ordered Mg₀.₂₅Cd₀.₇₅As₂ [C222] by B1WC (remark: doubtful: it includes the strain energy of another functional's geometry) -> energy of mixing from CdAs2 and MgAs2 in the I4122 structure -1.208 meV/atom